Simulation summary

* I4/mmm Bi₂O₂Se(101) with an I-42m Cu₂CdSiTe₄(001) overlayer: r2SCAN+rVV10 with HSE06 band edges valence offset (film less substrate) 1.05 eV, conduction offset (film less substrate) 1.24 eV
* F-43m AlP(110) on a Pm-3m SrTiO₃(100) substrate, fit 4: r2SCAN+rVV10 work of separation 1.21 J/m², shortest distance across 1.76 Å, interface dipole 1.59 eV
* ZnMoO₄ (P-1, #2): r2SCAN meta-GGA density 4.34 g/cm³, energy above competing phases -24 meV/atom, cohesive energy 5.06 eV/atom [experiment: density = 4.34 g/cm³]
* SnS on MoSi2N4: r2SCAN+rVV10 with HSE06 band edges electron barrier from the lower sheet into the upper 0.715 eV
* Pnma Pt₃Ge₂(100) on a Fm-3m CaF₂(111) substrate: r2SCAN+rVV10 shortest distance across 2.37 Å, interface dipole 0.874 eV
* F-43m BAs(110) with a Fm-3m PbSe(100) overlayer, fit 2: r2SCAN+rVV10 with HSE06 band edges valence offset (film less substrate) 0.114 eV, conduction offset (film less substrate) -1.33 eV
* I4mm BaSrTi₂O₆(100) [perovskite (110)] with an Ia-3 Gd₂O₃(110) overlayer: r2SCAN+rVV10 with HSE06 band edges (remark: 4f levels left out) valence offset (film less substrate) 0.0205 eV, conduction offset (film less substrate) 2.11 eV
* Im-3m V(100) on a P-62m TaN(11-20) substrate: r2SCAN+rVV10 shortest distance across 2.01 Å